Crystal & Symmetry & System & Functional & Remark & Result \\
\hline
Al₂Hf₅C₃ & R3̄m, No. 166 & interstitial Co & r²SCAN & - & E_bind (single Co interstitial) 0.04 eV; change in cell volume induced by one extra cobalt atom 4.1 Å3; total magnetic moment of the cell with one extra Co atom relative to the pristine cell 1.42 μ_B \\
Bi₄GaIn₃ & P4̄3m, No. 215 & interstitial Co & r2SCAN+rVV10 & for that concentration alone, with a doubt in its output, with the framework broken & E_bind (single Co interstitial) -1.70 eV \\
V₂Ta₂C₃ & C2/m, No. 12 & interstitial Co & r²SCAN & - & E_bind (single Co interstitial) -2.73 eV; change in cell volume induced by one extra cobalt atom 11.1 Å3; total magnetic moment of the cell with one extra Co atom relative to the pristine cell 0.00 μ_B \\
ZnCd₄O₅ & R3m, No. 160 & interstitial Co & r²SCAN & may include the filling of a band, with the framework broken & E_bind (single Co interstitial) -0.49 eV \\
α′-gallium sesquisulfide & Cc, No. 9 & interstitial Co & r²SCAN & may include the filling of a band & E_bind (single Co interstitial) -1.59 eV \\
GaHf₂C & P6₃/mmc, No. 194 & interstitial Co & GGA-PBEsol & - & E_bind (single Co interstitial) -0.06 eV; change in cell volume induced by one extra cobalt atom 3.0 Å3; total magnetic moment of the cell with one extra Co atom relative to the pristine cell 0.00 μ_B \\
Ti3P-type Ta₃Si & - & interstitial Co & r²SCAN & - & E_bind (single Co interstitial) -2.37 eV; change in cell volume induced by one extra cobalt atom 13.2 Å3; total magnetic moment of the cell with one extra Co atom relative to the pristine cell 1.01 μ_B \\
WZ indium(III) phosphide & - & interstitial Co & r2SCAN+rVV10 & - & E_bind (single Co interstitial) -2.35 eV; change in cell volume induced by one extra cobalt atom 5.4 Å3; total magnetic moment of the cell with one extra Co atom relative to the pristine cell 1 μ_B \\